At the r²SCAN level, Cu3Au-type Ir3Hf (at 2 GPa) shows a lowest zone-center optical phonon frequency (negative if imaginary) of 134.0 1/cm.
According to PBEsol, RhZrLiSi (F-43m, cubic) has a lowest zone-center optical phonon frequency (negative if imaginary) of 212.1 1/cm, a relative permittivity εr (electronic contribution, averaged over directions) of 17.32, an orientation-averaged phonon thermal conductivity at 300 K of 13.46 W/m·K, a directionally averaged lattice thermal conductivity at 300 K without isotope scattering of 13.82 W/m·K, a polarization-averaged long-wavelength refractive index of 4.162 and an optical anisotropy Δn (ne − no) of 0.000.
At the HSE06+D3(BJ) level, Pd3SeS5 (R3, rhombohedral) shows a lowest zone-center optical phonon frequency (negative if imaginary) of 148.0 1/cm.
According to PBEsol, scheelite-type AgIO4 has a lowest zone-center optical phonon frequency (negative if imaginary) of 59.03 1/cm.
According to HSE06, PdTa2Si2 (Immm, orthorhombic) has a lowest zone-center optical phonon frequency (negative if imaginary) of 76.21 1/cm.
According to r²SCAN, Bi2YLa (R-3m, rhombohedral) (-0.5% biaxial strain in the (10-10) plane) has a lowest zone-center optical phonon frequency (negative if imaginary) of 83.42 1/cm.
According to PBEsol, Al4PAs2Sb (R3m, rhombohedral) (+1% uniaxial strain along [0001]) has a lowest zone-center optical phonon frequency (negative if imaginary) of 47.68 1/cm, an orientation-averaged phonon thermal conductivity at 300 K of 25.14 W/m·K, a phonon thermal conductivity κph in the plane normal to c at 300 K of 30.05 W/m·K and a directionally averaged lattice thermal conductivity at 300 K without isotope scattering of 25.33 W/m·K.
According to PBEsol, TiSe2 (Fd-3m, cubic) has a lowest zone-center optical phonon frequency (negative if imaginary) of 84.18 1/cm.
At the PBEsol level, Be5Se2Te3 (I-4m2) shows a lowest zone-center optical phonon frequency (negative if imaginary) of 68.58 1/cm, a relative permittivity εr (electronic contribution, averaged over directions) of 7.066, an orientation-averaged phonon thermal conductivity at 300 K of 38.98 W/m·K, a phonon thermal conductivity κph in the plane normal to c at 300 K of 46.69 W/m·K, a directionally averaged lattice thermal conductivity at 300 K without isotope scattering of 57.43 W/m·K and a polarization-averaged long-wavelength refractive index of 2.658.
According to r²SCAN, InBa2PO6 (Fm-3m, cubic) (+2.25% biaxial strain in the (001) plane) has a lowest zone-center optical phonon frequency (negative if imaginary) of 132.2 1/cm.
According to PET-OMat-S (machine-learned potential), Ga3CuMg2 (Pmm2, orthorhombic) has a lowest zone-center optical phonon frequency (negative if imaginary) of 46.50 1/cm.
According to PBEsol, Ba2MgS2Br2 (I4/mmm) has a lowest zone-center optical phonon frequency (negative if imaginary) of 47.63 1/cm, a relative permittivity εr (electronic contribution, averaged over directions) of 4.452, a polarization-averaged long-wavelength refractive index of 2.110 and an optical anisotropy Δn (ne − no) of -0.023.